With r2SCAN+rVV10, we obtain for BN (P-6m2) (remark: doubtful: it includes the strain energy of another functional's geometry) an E − E(P63/mmc) of -2.79 meV atom⁻¹.